amorphous Al₂O₃ film surface with an areal OH density of 7.2/nm², reaction O-H* + GeH4 → O-GeH3* + H2, supercell area of 1.11 nm² by r²SCAN+rVV10 (remark: not checked against measurements; one patch of a glass that a learned potential made; other bonds change too; the slab has a lower form) → ΔE_rxn (separated reactants → adsorbed products) -0.25 eV, reaction energy from the separated reactants to the separated products -0.17 eV, ΔE_des (gaseous product) 0.08 eV
the reaction Ti(CH3CH(CH2)CH3)F3* + H* → TiF3* + CH3CH(CH3)CH3* on Al-terminated γ-TiAl(110) by optB88-vdW//rev-vdW-DF2 (remark: the same calculation in rev-vdW-DF2 missed its lab check; a much lower path may exist) → Ea relative to separately adsorbed reactants 1.23 eV
ligand-exchange intermediate for RhF₆(g) + Al(CH₃)₃(g) → Rh(CH₃)F₅(g) + Al(CH₃)₂F(g), quartet, whose only reacting bonds are the old Rh-F and the new Al-F by ωB97M-V//ωB97X-D3(BJ) (remark: not checked against measurements) → ΔH(298 K) relative to separated reactants -390.8 kJ/mol
amorphous WO3 with 4.1 OH per nm² (a model of tungsten's native oxide), reaction [C2H3O2]* + HfCl4 → Cl* + [C2H3O2]HfCl3 at a full inhibitor layer of acetic acid (bound by AcOH + OH* → C2H3O2* + H2O; 3.4 per nm²), less one molecule per cell,, 1.46 nm² cell by rev-vdW-DF2//r²SCAN+rVV10 (remark: not checked against measurements; one patch of a glass that a learned potential made) → reaction energy from the separated reactants to the separated products -0.22 eV
Si–O bond scission by H₃PO₄(aq) in the SiF₃-OB(OH)₂ cluster model of borosilicate glass, 1 M etchant, 3 more waters treated explicitly, associative channel by LC-ωPBE-D3(BJ)/SMD//B3LYP-D4 (remark: this method missed its lab check) → ΔG of the product complex vs. separated reactants (25 °C) 12.7 kJ/mol
(101̄4) surface of NiCl₂, ligand transfer Cl* + Al(CH3)3 → CH3* + AlCl(CH3)2, which hands CH3 to a top Ni atom (originally bonded to 5 Cl), cell area 1.44 nm² by HSE06-D3(BJ)//r²SCAN+rVV10 (remark: not checked against measurements; its electronic state is in doubt; the product has a lower form) → reaction energy from the separated reactants to the separated products 1.24 eV
bare W(110) surface, C atom (in C5O5W; bonded to O and W, and to 3 W of the surface; one of 2 alike) of the adsorbed product of the step W(CO)6 → W(CO)5* + CO*, surface coverage 0.88 nm⁻² by r²SCAN on r²SCAN+rVV10 geometries (remark: the product may have lower forms) → initial-state Bader charge of C (no core hole) -0.38 e, final-state Bader charge of C, including the core-hole charge -0.84 e, ΔN_Bader of the adsorbate (core-hole state minus ground state, overestimates charge transfer) 1.05, highest minus lowest initial-state C 1s core-level shift (CLS) among like atoms 0.31 eV
gas-phase reaction Ta(NtBu)I3 → Ta(NtBu)I2 + I by a collision-limit estimate on ωB97M-V//PBE0-D3(BJ) (remark: not checked against measurements) → common logarithm of an upper bound on the high-pressure-limit rate constant in s⁻¹ at 200 °C -16.6, common logarithm of an upper bound on the high-pressure-limit rate constant in s⁻¹ at 300 °C -10.5, common logarithm of an upper bound on the high-pressure-limit rate constant in s⁻¹ at 400 °C -6.3
Ga₂O₃ in the amorphous state, O atom (bonded to 3 Ga; to 4 Ga without the defect; 2.02 Å from the defect) at an O vacancy (charge +2; the missing O was bonded to 3 Ga; nearest metals Ga at 2.2 Å, Ga at 2.3 Å, Ga at 2.7 Å, Ga at 3.3 Å and Ga at 3.8 Å) by HSE06 on r²SCAN geometries (remark: such values missed their lab check; a learned potential made the glass) → electric quadrupole coupling constant C_Q of the O-17 nucleus 4.56 MHz
Zr–O bond cleavage in Zr(OH)₃-OZr(OH)₃ (ZrO₂ cluster model) by two HF molecules in aqueous solution, with 3 extra waters treated explicitly, 1 mol L⁻¹ preassembled etchant, metal first coordinates the incoming group by ωB97M-V/SMD//B3LYP-D4 (remark: this method missed its lab check; includes the metal's uptake of water; the metal may hold too few waters; forms with a further bridge, which can be much lower, were left out) → electronic energy of the third intermediate relative to the separated reactants (with the bond whole and a new group other than water on the metal) -223.6 kJ/mol, relative electronic energy of TS4 (Zr–O bond breaking, separated reactants set to zero) -213.7 kJ/mol, electronic energy of the product complex relative to the isolated reactants -220.4 kJ/mol
Pd₂LaGe₂ [I4/mmm], geometry optimized at the r²SCAN level by LAK → ballistic conductance per unit area across the (001) plane 0.735 ×10¹⁵ S/m², ballistic conductance per unit area across the (100) plane 0.515 ×10¹⁵ S/m², ballistic conductance per unit area across the (110) plane 0.512 ×10¹⁵ S/m², ballistic conductance per unit area across the (101) plane 0.576 ×10¹⁵ S/m², ballistic conductance per unit area across the (111) plane 0.542 ×10¹⁵ S/m²
monoclinic hafnium dioxide, substitutional Si impurity at the Hf site adjacent to a substitutional C impurity at the O site (SiHf–CO), lowest formation energy configuration for each q by HSE (remark: not checked against measurements) → algebraically smallest eigenvalue of Pij, the elastic dipole tensor, in the +2 charge state with EF at the valence-band edge (positive if the crystal expands) -9.0 eV, middle principal elastic dipole moment at charge +2, Fermi level at VBM (sign convention: positive expands the crystal) -3.0 eV, elastic dipole tensor, max. principal value (q = +2, EF at VBM, > 0 for expansion) 4.8 eV